First-principles data

Q: What does PBE+D3(BJ) give for TiPtSe2Te2 (space group P3m1, trigonal) (ε_biax = +1.5% in the (0001) plane)?
A: The lattice constant a is 3.837 angstrom, the lattice constant c is 21.88 angstrom, the calculated density is 7.808 g/cm³, the mean nearest-neighbour distance is 2.626 angstrom, the shortest center-to-vertex distance in the Ti coordination polyhedron is 2.577 angstrom and the d_max from Ti to its first coordination shell is 2.815 angstrom.

Q: What does DFT-PBE give for MnFePtCo5 (space group Pmmm, orthorhombic) (-2% uniaxial strain parallel to [010])?
A: The lattice constant a is 3.662 angstrom, the b-axis lattice constant is 5.023 angstrom, the lattice constant c is 5.156 angstrom, the calculated density is 10.52 g/cm³, the mean nearest-neighbour distance is 2.473 angstrom and the shortest center-to-vertex distance in the Pt coordination polyhedron is 2.511 angstrom.

Q: What does DFT-PBE give for H2YGaO4 (space group Pm, monoclinic) (ε_biax = -3% in the (001) plane)?
A: The lattice constant a is 4.543 angstrom, the b-axis lattice constant is 3.186 angstrom, the lattice constant c is 5.322 angstrom, the calculated density is 4.842 g/cm³, the mean nearest-neighbour distance is 1.425 angstrom and the shortest center-to-vertex distance in the H coordination polyhedron is 1.025 angstrom.

Task: estimate the DFT-PBEsol result for Pb4SnTe5 (space group C2/m) (+1% biaxial strain in the (100) plane).
Answer: lattice constant a 14.92 angstrom, b-axis lattice constant 4.578 angstrom, lattice constant c 11.22 angstrom, calculated density 7.902 g/cm³, mean nearest-neighbour distance 3.194 angstrom and shortest center-to-vertex distance in the Sn coordination polyhedron 3.165 angstrom

Task: estimate the DFT-PBEsol result for Sn2GeSiO8 (space group Pm, monoclinic).
Answer: lattice constant a 4.503 angstrom, b-axis lattice constant 3.015 angstrom, lattice constant c 9.169 angstrom, calculated density 6.218 g/cm³, mean nearest-neighbour distance 1.901 angstrom and interaxial angle β in the conventional cell 90.46 degrees

Q: What does DFT-r2SCAN give for TiSiO4 (space group P2, monoclinic)?
A: The lattice constant a is 5.244 angstrom, the b-axis lattice constant is 9.455 angstrom, the lattice constant c is 5.913 angstrom, the calculated density is 2.378 g/cm³, the mean nearest-neighbour distance is 1.683 angstrom and the interaxial angle β in the conventional cell is 91.06 degrees.

Task: estimate the DFT-PBE result for Ga2Al2N3P (space group Cm, monoclinic) (+1.2% uniaxial strain parallel to [010]).
Answer: lattice constant a 12.30 angstrom, b-axis lattice constant 3.396 angstrom, lattice constant c 5.777 angstrom, calculated density 4.097 g/cm³, mean nearest-neighbour distance 1.993 angstrom and shortest center-to-vertex distance in the Ga coordination polyhedron 2.011 angstrom

Q: What does DFT-PBE give for Ta2O5 (space group Pmmn, orthorhombic) (-1.5% uniaxial strain parallel to [001])?
A: The lattice constant a is 3.877 angstrom, the b-axis lattice constant is 13.15 angstrom, the lattice constant c is 3.847 angstrom, the calculated density is 7.483 g/cm³, the mean nearest-neighbour distance is 1.944 angstrom and the shortest center-to-vertex distance in the Ta coordination polyhedron is 1.916 angstrom.
When unstrained Ta2O5 (rhombic) is measured, the density is 8.2 g/cm³.